Calculated properties

compound; space group; functional; remark; result
CdB₂; P6/mmm, no. 191; vdW-DF-cx; -; density of states within about 0.4 eV of the Fermi level 0.237 states/eV per atom
In3GaAlAs5; R3m; r²SCAN+rVV10; doubtful: it includes the strain energy of another functional's geometry; formation energy -0.39 eV/atom
TiVC; R3̄m, no. 166; HISS; -; calculated band gap 0.00 eV
MgCd2ZnTe4; Cm; LDA; -; bulk modulus 50 GPa